Simulation summary

crystal; space group; case; method; remark; result
trigonal CoNi7Si4; P-3m1, trigonal; at 15 GPa; PBE; -; N(E) within ~0.4 eV of E_F 0.534 states/eV per atom
WC-type MoN; -; -; PBE; without LO-TO splitting; highest Γ-point phonon frequency 479 cm-1
hexagonal FeMnSi; P6_3/mmc, hexagonal; -; PBE; -; "N(E) within ~0.2 eV of E_F 0.684 states/eV per atom; spin polarization near E_F -10.64 %; maximum local spin moment 2.106 μ_B"
tetragonal O6PbSiTi2; P4/mmm, tetragonal; -; r2SCAN; -; formation energy from the elements -2.20 eV per atom
rhombohedral FePd4; R-3m, rhombohedral; using the FeCu4 cell parameters; PBE; -; "N(E) within ~0.2 eV of E_F 1.027 states/eV per atom; spin polarization near E_F -6.41 %; maximum local spin moment 2.714 μ_B"
zincblende BiIn; -; biaxial ε_∥ = +3%, (110) plane; PBEsol; doubtful; "N(E) within ~0.2 eV of E_F 0.117 states/eV per atom; ΔE vs. the undeformed cell 10.78 meV atom⁻¹"
cubic MoP; Fm-3m, cubic; -; PBEsol; -; "N(E) within ~0.2 eV of E_F 1.184 states/eV per atom; mean carrier speed at the Fermi energy 3.927 10⁵ m/s; relative energy E_rel vs. the WC-type polymorph 703.3 meV atom⁻¹"
GaSe; -; nanosheet; r2SCAN; -; ionization potential 6.07 eV
triclinic H8Li2TiZn; P-1, triclinic; uniaxially strained by +1.5% along [001]; PBE; -; CBM effective mass 1.41 m_0
monoclinic GeSi2; C2/m, monoclinic; biaxial ε_∥ = -3%, (001) plane; PBEsol; without LO-TO splitting; highest Γ-point phonon frequency 525 cm-1
tetragonal BrCl2Cs3IK; P4/mmm, tetragonal; -; GLLB-SC; -; CBM effective mass 0.44 m_0
tetragonal Al5RuW2; P4/mmm, tetragonal; -; PBEsol; -; N(E) within ~0.2 eV of E_F 0.560 states/eV per atom
orthorhombic As2BiMg6Sb; Ama2, orthorhombic; -; SevenNet-l3i5 (machine-learned potential); -; bulk modulus 37 GPa
tetragonal Co6FeMn; P4/mmm, tetragonal; -; MACE-MPA-0 (machine-learned potential); -; lowest optical phonon frequency at Γ (imaginary shown as negative) 131.4 cm-1
InGaAl6N8; Pm; +2.4% uniaxial strain along [010]; PBEsol; -; average volume per atom 11.3 Å³/atom
monoclinic HfO4Ti; Pc, monoclinic; biaxial ε_∥ = -0.5%, (010) plane; PBEsol; -; average volume per atom 10.5 Å³/atom